crystal & symmetry & method & hole self-trapping energy [eV] & depth of the in-gap state of the self-trapped hole [eV] \\
\hline
LiCu$_4$Mg$_5$(SO$_4$)$_5$F$_5$ & P$\bar{1}$ & r2SCAN & 1.39 & 2.79 \\